AgIn2SbTe2 (I-4m2, tetragonal), temperature: 300, bands: hse06, doping: 20 by r2SCAN's bands fitted to HSE06's (with spin-orbit coupling) -> band gap of the bands used, in HSE06 with spin-orbit coupling, negative for an overlap 0.28 eV
CuGeAsS (R3m, rhombohedral), temperature: 300, bands: hse06, doping: 20 by r2SCAN's bands fitted to HSE06's (with spin-orbit coupling) -> band gap of the bands used, in HSE06 with spin-orbit coupling, negative for an overlap 0.40 eV